At the hybrid DFT (HSE06) level, orthorhombic LiLa2O3H (010) (Immm) (film thickness 9.3 Å) shows a theoretical minimum direct band gap of 2.945 eV. At the MACE-MPA-0 (machine-learned potential) level, hexagonal Ti4AuGaC2 (P-6m2) shows a formation energy of -0.74 eV/atom. At the r2SCAN+D3(BJ)-ATM+SOC level, the point defect Cd_Ca in tetragonal ordered Sr0.5Ca0.5RhGe (P4mm) (1 in every 4 substituted) shows a substitutional energy of 1.20 eV. At the DFT-PBEsol level, triclinic InSnSe3 (001) (P-1) (film thickness 14.4 Å) shows an average nearest-neighbor distance ⟨dNN⟩ of 2.650 Å, a separation of the film's two opposite outermost atomic planes of 13.72 Å and a min. internuclear distance of 2.585 Å. At the hybrid DFT (HSE06) level, orthorhombic ordered Cd0.5Hg0.5Te (100) (Pnma) (film thickness 11.6 Å) shows a theoretical energy band gap of 1.60 eV. According to hybrid DFT (HSE06), a (0001) film of IrZn2Ge (about 8 Å thick (on the ordered crystal's own axes), with Hg for the outermost Zn) has a theoretical energy band gap of 0.00 eV. According to DFT-PBEsol, tetragonal Pd7CuAs2 (100) (I4/mmm) (film thickness 4.0 Å) has a work function Φ of 4.72 eV. According to DFT (r2SCAN), a neutral Mg vacancy (6-fold site) in MgV2O4 (R3m) (28-atom cell) has a mean density of states in a window of roughly ±0.4 eV centred on EF of 0.378 states/eV per atom, a spin polarization near EF of 99.99 %, a total magnetic moment per cell of 14 μ_B and a largest on-site spin moment of 1.772 μ_B. At the hybrid DFT (HSE06) level, the point defect Pt_Cu in chalcopyrite CuAlTe2 (1 in every 8 substituted) shows a theoretical maximum bandgap in the neighbourhood of the Fermi energy of 1.588 eV and a theoretical energy gap between occupied and unoccupied states of 0.000 eV. As measured, undoped CuAlTe2 (I-42d) has a band gap of 2.06 eV. At the HISS level, the (11-20) surface of NiF3 (R-3) (4.8 Å film) (remark: doubtful: the result may owe much to the strain of another method's geometry) shows a theoretical energy band gap of 3.82 eV. At the DFT-PBEsol level, Ca substituting for La (8-fold site) in La5CuBi3 (P63/mcm) (1 in 20) shows a lattice parameter a of 9.678 Å, a lattice constant c of 6.638 Å, an avg. dopant–NN distance (8 neighbors) of 3.401 Å and a change in average atomic volume of -0.062 %. According to DFT-PBEsol, HfZr2NbN4 (R-3m) has a wavenumber of the lowest-lying optical phonon at the Brillouin zone centre (negative if imaginary) of 110.3 cm^-1. At the DFT (r2SCAN) level, tetragonal CaMnFeGe2 (100) (I-4m2) (film thickness 7.7 Å) shows a work function Φ of 3.87 eV. According to GAM, the point defect Ir_Ga in β-GaN (1 in every 16 substituted) has a theoretical maximum bandgap in the neighbourhood of the Fermi energy of 0.583 eV and a theoretical energy gap between occupied and unoccupied states of 0.000 eV. In experiments on undoped GaN (zincblende, F-43m), the band gap is 3.3 eV (0 K). At the DFT-PBEsol level, the neutral point defect V_Te in tetragonal Ag3GaTe4 (I-42m) (32-site supercell) shows a mean density of states in a window of roughly ±0.4 eV centred on EF of 0.510 states/eV per atom. According to DFT (r2SCAN), the neutral point defect V_Mg in tetragonal Mg2Rh5CoB2 (P4/mbm) (40-site supercell, all Δμ = 0 relative to the elemental phases) has a formation energy of 3.08 eV. At the DFT-PBEsol level, the neutral point defect V_Ge (site 2 of 4) in triclinic ordered Sn0.5Si2.5Ge2C (P1) (24-site supercell) shows a mean density of states in a window of roughly ±0.4 eV centred on EF of 0.230 states/eV per atom. According to r2SCAN+rVV10, an ultrathin sheet of monoclinic As2Se3 (C2/m) (1 monolayer) (remark: doubtful: it includes the strain energy of another functional's geometry) has a formation energy of -0.04 eV/atom. According to r2SCAN+rVV10, orthorhombic Y2IrNi (010) (Amm2) (film thickness 11.6 Å) has a work function Φ of 3.50 eV. According to r2SCAN+rVV10, tetragonal Li2TlI3 (P-4m2) has an effective mass of electrons of 0.45 mₑ. At the HISS level, monoclinic ordered GaP0.4As0.4Sb0.2 (100) (C2) (film thickness 17.9 Å) shows a valence band maximum below the vacuum level of 5.30 eV. At the hybrid DFT (HSE06) level, the neutral point defect Sb_P (site 2 of 3) in orthorhombic In7P3As3Sb (Imm2) (28-site supercell, all Δμ = 0 relative to the elemental phases) (remark: doubtful: it includes the strain energy of another functional's geometry) shows a formation energy of 0.39 eV. At the HISS level, tetragonal Fe2Al (110) (I41/amd) (film thickness 3.8 Å) (remark: doubtful) shows a work function Φ of 4.04 eV. At the PET-OMat-S (machine-learned potential) level, a neutral Ca vacancy (10-fold site) in Ca5Ag (C2/m) (36-atom cell, Ag-rich) shows a formation energy of 0.81 eV. At the r2SCAN+D3(BJ)-ATM level, the neutral point defect Zn_S in trigonal ordered ZnS0.25Se0.75 (P3m1) (32-site supercell, all Δμ = 0 relative to the elemental phases) shows a formation energy of 5.02 eV. According to DFT (r2SCAN), the neutral point defect V_Y in tetragonal YTiIr2Al (I-4m2) (25-site supercell, all Δμ = 0 relative to the elemental phases) has a formation energy of 4.17 eV. At the PET-OMat-S (machine-learned potential) level, the neutral point defect V_Sb (site 3 of 3) in monoclinic GaAl5As3Sb3 (Pm) (24-site supercell, all Δμ = 0 relative to the elemental phases) shows a formation energy of 3.07 eV. At the WC level, the (110) surface of TiNb (P4/mmm) (7.2 Å film) shows a mean density of states in a window of roughly ±0.2 eV centred on EF of 1.691 states/eV per atom. According to DFT-PBEsol, tetragonal Sc4FeRh3 (100) (I4/mmm) (film thickness 4.5 Å) has an average nearest-neighbor distance ⟨dNN⟩ of 2.579 Å, a separation of the film's two opposite outermost atomic planes of 2.452 Å and a min. internuclear distance of 2.565 Å. According to r2SCAN+SOC, orthorhombic HfNb2B4 (010) (Immm) (film thickness 8.3 Å) has a work function Φ of 4.42 eV. According to DFT (LDA), hexagonal ZrSe2 (P63mc) has a volume of 23.9 Å³ per atom. At the r2SCAN+rVV10 level, the neutral point defect As_i in trigonal In2GaAl3As6 (P3m1) (36-site supercell, all Δμ = 0 relative to the elemental phases) (remark: doubtful: it includes the strain energy of another functional's geometry) shows a formation energy of 3.03 eV.